Calculated properties

| Formula | Space group | Theory | G-modulus [GPa] | Young's modulus [GPa] | experiment |
|---|---|---|---|---|---|
| Ra3Ga2O5F2 | I4/mmm | DFT (r2SCAN) | 43 | 111 | - |
| NaAgCdSe2 | No. 10 | DFT (r2SCAN) | 15.1 | 39.7 | - |
| HfRhZn | Pnma | DFT (r2SCAN) | 50 | 137 | - |
| Co2P2O7 | No. 14 | r²SCAN+U | 56 | 144 | - |
| α-Fe2O3 | - | r²SCAN+U | 93 | 243 | shear modulus = 91 GPa (hematite, 298 K, isotropic average), Young's modulus = 200 GPa (hematite, approximate) |
| Zn2SnSiP4 | No. 82 | DFT (r2SCAN) | 50 | 125 | - |
| CrTi2O5 | No. 2 | r²SCAN+U | 93 | 242 | - |
| NiPdGe | No. 129 | DFT (r2SCAN) | 58 | 157 | - |
| MgSc2S4 | Fd-3m | r²SCAN+rVV10 | 29 | 76 | - |
| Fe5Ga3Ge2 | No. 63 | DFT (r2SCAN) | 69 | 174 | - |
| ordered MgTe0.5Se0.5 | No. 160 | DFT (r2SCAN) | 15 | 41 | - |
| Cu3Au-type MnZn3 | - | DFT (r2SCAN) | 60 | 149 | - |
| CeFe3B2 | Cmmm | DFT (r2SCAN) | 101 | 251 | - |
| Sc4Ir3 | No. 166 | DFT (r2SCAN) | 52.3 | 139 | - |
| Ba3(BO3)As | No. 194 | DFT (r2SCAN) | 30 | 74 | - |
| GdCu3Fe4O12 | No. 204 | r²SCAN+U | 102 | 263 | - |
| Hf2Ti3Ge4 | No. 14 | DFT (r2SCAN) | 93 | 229 | - |
| SrZnSn2 | No. 11 | DFT (r2SCAN) | 23 | 60 | - |
| CoAl3O6 | No. 146 | r²SCAN+U | 165 | 408 | - |
| Sn5Te6 | No. 166 | r²SCAN+rVV10 | 13 | 34 | - |
| Rb3HTe | No. 221 | r²SCAN+rVV10 | 12 | 28 | - |
| Zr3C2Bi | No. 194 | DFT (r2SCAN) | 82 | 207 | - |
| orthorhombic TeF6 | - | r²SCAN+rVV10 | 9 | 23 | - |
| ordered Cd0.5Zn0.5Se | No. 115 | r²SCAN+rVV10 | 20 | 55 | - |